Calculated properties

According to optB88-vdW//PBE0-D3(BJ), the gas-phase reaction tmeda → CH3N(CH3)CHCH2 + HN(CH3)2 (tmeda: tetramethylethylenediamine) (remark: not checked against measurements) has a ΔrH(298 K) of 43.3 kJ mol⁻¹.